Computed values

## ZrSnS2Se2 (space group No. 6), nanosheet, 1-layer-thick film
optB86b-vdW results
remark: doubtful
electron work function: 6.2 eV

## Sc2PCl3 (space group P4/mmm)
PBE results
average DOS within approximately ±0.4 eV of the Fermi level: 0.296 states/eV per atom

## Ti2AlN (space group No. 194), substitutional Sn impurity at the Ti site (Sn_Ti), 1/16 substitution
RPBE results
remark: doubtful: it includes the strain energy of another functional's geometry
substitution energy E_sub: 4.1 eV

## ZrTi2N3 (space group No. 164), neutral antisite Zr on the Ti sublattice (Zr_Ti), periodic cell with 24 atoms
LDA results
average DOS within approximately ±0.4 eV of the Fermi level: 0.372 states/eV per atom